DFT results

Q: What does B2GP-PLYP-D3(BJ)//ωB97X-D3(BJ) give for the gas-phase dissociative electron attachment e⁻ + SiH3(nBu) → SiH3 + nBu⁻ (remark: not checked against measurements)?
A: The thermodynamic threshold (T = 0 K) is 3.66 eV.

Q: What does PBEsol ΔSCF on r2SCAN+rVV10 geometries give for a surface Si atom (bonded to 4 Ni and Si, and to Si of the adsorbate; 0.1 Å above the adsorbate-free surface's top heavy atom; one of 2 alike) beside reacted SiI4 (split into I2Si (on Ni and Si) and 2 × I (on Ni and Si)) on clean (010) face of orthorhombic NiSi (Pnma, shortest axis b) (coverage 0.89 per nm²) (remark: its lab check passed, but had no case like this; the thin slab distorts; the surface is metastable, as it has a lower form; other products may be lower)?
A: The Si 2p3/2 core-electron binding energy (CEBE) from E$_F$ on a scale anchored to one measured line is 99.27 eV and the Si 2p3/2 relative binding energy (substrate line set to zero) is -0.50 eV.

Q: What does r2SCAN+rVV10 on rev-vdW-DF2 geometries give for an ordered monolayer of the alcohol C8H18O (R-OH → RO* + H*, R = octyl, H* on a surface anion) on adsorbate-free monoclinic HfO$_2$(001) surface (3.79 molecules per nm², 1 per cell) (remark: not checked against measurements)?
A: The reaction energy per molecule relative to the uncoated surface and gas-phase molecules (negative = favorable) is -2.96 eV.

Task: estimate the scalar-relativistic MP2 result for a free pair of neutral neon and aluminum atoms (lowest electronic state found, relative to the separate atoms) (remark: not checked against measurements; the basis may hold a barely bound electron too tightly).
Answer: E$_{int}$ at R = 0.125 Å 6874.0 eV

Task: estimate the r2SCAN+rVV10 result for the reaction O-H* + SiMe3(OMe) → O-SiMe3* + MeOH (first ligand exchange) on amorphous SiO$_2$ surface with an OH density of 4.1 nm⁻² (1.45 nm² cell) (remark: one patch of a glass that a learned potential made).
Answer: length of the newly formed Si-O bond in the product 1.68 Å

Task: estimate the rev-vdW-DF2 result for the reaction Al(CH3)3* → Al(CH3)2* + CH3* on Al/Sc-terminated Al3Sc(111) precovered with 10.3 Sc per nm² (1.16 nm² cell) (remark: the barrier may be too high, as the path starts above the reactants' lowest state).
Answer: Al-C separation at the saddle point for the dissociating bond 2.45 Å, magnitude of the imaginary frequency at the transition state in the rigid-slab approximation 115 cm-1, net adsorbate charge at the transition state from Bader analysis -1.75 e and ZPE correction to the forward barrier -0.06 eV

Task: estimate the r²SCAN result for Mo (space group Im-3m) (in biaxial tension in (111), equal strains in the plane, free along its normal) (remark: past the first instability in r2SCAN).
Answer: mean in-plane Cauchy stress at a biaxial strain of 6% 21.8 GPa, mean in-plane Cauchy stress at a biaxial strain of 8% 27.3 GPa, mean in-plane Cauchy stress at a biaxial strain of 10% 31.8 GPa, mean in-plane Cauchy stress at a biaxial strain of 12% 35.3 GPa, mean in-plane Cauchy stress at a biaxial strain of 14% 37.8 GPa and mean in-plane Cauchy stress at a biaxial strain of 16% 39.2 GPa

Task: estimate the LAK on r2SCAN geometries result for an In atom (bonded to 5 O; to 4 O without the defect; 3.75 Å from the defect) at an O vacancy holding one H (charge -1; as H on metal; the missing O was bonded to 1 In, 1 Ga and 1 Zn; nearest metals Zn at 1.6 Å, Ga at 2.1 Å, In at 2.7 Å, In at 3.6 Å and In at 3.7 Å) in a-InGaZnO$_4$ (low density, 5.24 g/cc) (remark: such values missed their lab check, which had only other elements; a learned potential made the glass; metals trap two of the electrons, and in HSE06 such forms are almost never as stable as charge +1; includes a lasting rearrangement of the glass).
Answer: ¹¹⁵In NQCC (C_Q) -157 MHz

Task: estimate the r2SCAN + T-matrix and Boltzmann transport result for Be on C's site in 4H-SiC (space group P63mc) (4H polytype, quasi-cubic (k) C site, charge -2, no free-carrier scattering, 1e20 defects/cm³, 300 K, relaxation-time approximation) (remark: this method missed its lab check on dopants that give free carriers; the defect's scattering is probably a little low; the change in the bonds probably reaches beyond the atoms calculated).
Answer: phonon frequency at 50% thermal conductivity accumulation 3.8 THz and MFP below which phonons contribute 50% of the lattice thermal conductivity 980 nm

Task: estimate the DD-RSH-CAM result for a Cr substitutional on Zr (Cr$_\text{Zr}$) in baddeleyite (O$_2$Zr).
Answer: nearest-neighbour distance d$_{NN}$ of Cr (neighbour: O), charge +2 1.59 Å, chromium displacement from the lattice site in the +2 charge state 0.27 Å, nearest-neighbour distance d$_{NN}$ of Cr (neighbour: O), charge +1 1.59 Å, chromium displacement from the lattice site in the +1 charge state 0.29 Å, nearest-neighbour distance d$_{NN}$ of Cr (neighbour: O), charge 0 1.79 Å and chromium displacement from the lattice site in the 0 charge state 0.29 Å

Q: What does DD-PBE0 give for diffusion of the interstitial H along the Σ5 (001) twist grain boundary in diamond-cubic Si (charge 0) (remark: not checked against measurements; a lower path may exist)?
A: The migration energy along [310] is 0.71 eV, the minimum migration barrier over directions, relative to the bulk value is 0.32 eV and the migration barrier in the easiest direction minus the bulk's, plus the segregation energy is -0.34 eV.

Q: What does PBEsol give for interstitial H at the Σ5 (310)[001] symmetric tilt grain boundary in fluorite CoSi2 (1.12 solute atoms per nm²) (remark: not checked against measurements; a lower structure may exist)?
A: The segregation energy from the same sort of site in bulk CoSi$_2$ (negative if bound) at the most stable site is -0.76 eV.